Simulation summary

When an O atom (in OH; bonded to H, and to Si of the surface) of reacted H2O2 (split into 2 × OH (on Si)) on Cl/Si0.5Ge0.5(100)-(2×1) with two Cl per dimer, one on each atom (adsorbate coverage of 0.82 per nm²) is calculated with r2SCAN+rVV10 (remark: one random arrangement of the alloy; other products may be lower), the interatomic distance between bonded O and H atoms is 0.96 Å, the distance from adsorbate O to the bonded surface Si atom is 1.66 Å and the height above the topmost non-hydrogen atom of the adsorbate-free surface is -0.1 Å. When a surface O atom (bonded to H and Si, and to Ru of the adsorbate; 0.3 Å below the adsorbate-free surface's top heavy atom) beside the adsorbed product of the step O-Ru(C5H5)* + H2O → O-Ru(OH)* + CpH (earlier: RuCp2 binds at O-H and loses Cp as CpH) on α-cristobalite SiO2(101) slab with single (Q3) silanols at a coverage of 4.9 nm⁻² (adsorbate coverage of 0.61 per nm²) is calculated with r2SCAN+rVV10 (remark: another spin state is lower; the product may have lower forms), the interatomic distance between bonded O and H atoms is 0.97 Å, the interatomic distance between bonded O and Si atoms is 1.67 Å and the surface–adsorbate O–Ru bond length is 2.15 Å. When a surface O atom (bonded to H and 2 Al, and to Al of the adsorbate; donating 2 H bonds to O; 0.1 Å above the adsorbate-free surface's top heavy atom) beside intact adsorbed Al(OiPr)3 on hydroxylated α-Al2O3(0001) slab carrying 15.3 bridging OH groups per square nanometer of surface (adsorbate coverage of 0.73 per nm²) is calculated with r2SCAN+rVV10, the interatomic distance between bonded O and H atoms is 0.99 Å, the smallest bond length d(O–Al) is 1.92 Å, the largest bond length d(O–Al) is 2.17 Å, the surface–adsorbate O–Al bond length is 1.83 Å and the shortest H···O distance as hydrogen-bond donor is 1.98 Å. We ran r2SCAN+rVV10 on a surface O atom (bonded to H and 2 Hf; donating an H bond to O; 0.4 Å below the adsorbate-free surface's top heavy atom) beside reacted hexafluorobutadiene (split into C4F5 (on O) and F (on Hf)) on aminated monoclinic HfO2(001), with 3.8 bridging NH2 and 3.8 bridging OH per nm² (coverage 0.95 per nm²) (remark: the surface is metastable, as it has a lower form; other products may be lower) and found that its interatomic distance between bonded O and H atoms is 0.99 Å, its smallest bond length d(O–Hf) is 2.08 Å, its largest bond length d(O–Hf) is 2.13 Å and its H···O distance of the donated hydrogen bond is 1.78 Å. We ran r2SCAN+rVV10 on an O atom (in C4H13N2OTi; bonded to H and Ti; donating an H bond to O) of the adsorbed product of the step O-Ti(NMe2)3* + H2O → O-Ti(NMe2)2(OH)* + HNMe2 (earlier: Ti(NMe2)4 binds at O-H and loses NMe2 as HNMe2) on amorphous Ta2O5 with 4.7 OH groups/nm² (adsorbate coverage of 0.79 per nm²) (remark: one small patch, and a learned potential made the glass; the surface is metastable, as it has a lower form; the product may have lower forms) and found that its interatomic distance between bonded O and H atoms is 1.00 Å, its interatomic distance between bonded O and Ti atoms is 1.75 Å, its H···O distance of the donated hydrogen bond is 1.63 Å and its height above the topmost non-hydrogen atom of the adsorbate-free surface is 0.4 Å. When a surface O atom (bonded to H and Ti, and to Ti of the adsorbate; 0.4 Å above the adsorbate-free surface's top heavy atom) beside the adsorbed product of the step O-H* + Ti(OMe)4 → O-Ti(OMe)3* + MeOH on anatase TiO2(001) hydroxylated to 4.7 terminal OH groups/nm² (adsorbate coverage of 0.78 per nm²) is calculated with r2SCAN+rVV10 (remark: the real surface's full reconstruction is left out; the product may have lower forms), the interatomic distance between bonded O and H atoms is 0.96 Å, the interatomic distance between bonded O and Ti atoms is 1.98 Å and the surface–adsorbate O–Ti bond length is 2.00 Å. When a surface O atom (bonded to H and 2 Mg, and to Mo of the adsorbate; donating 2 H bonds to O; 0.5 Å above the adsorbate-free surface's top heavy atom) beside intact adsorbed MoO2Cl2 on hydroxylated MgO(111), with 13.1 bridging OH per nm² (coverage 1.09 per nm²) is calculated with r2SCAN+rVV10 (remark: a bond of the surface opens), the interatomic distance between bonded O and H atoms is 0.98 Å, the interatomic distance between bonded O and Mg atoms is 2.34 Å, the surface–adsorbate O–Mo bond length is 2.09 Å and the shortest H···O distance as hydrogen-bond donor is 2.05 Å. We ran r2SCAN+rVV10 on a surface O atom (bonded to H and 2 Ga; level with the adsorbate-free surface's top heavy atom) beside the adsorbed product of the step H2O → OH* + H* (H2O dissociates at a bond to H) on bare (010) face of beta-Ga2O3 (adsorbate coverage of 0.73 per nm²) (remark: the surface is metastable, as it has a lower form; the product may have lower forms) and found that its interatomic distance between bonded O and H atoms is 0.96 Å, its smallest bond length d(O–Ga) is 1.89 Å and its largest bond length d(O–Ga) is 2.04 Å.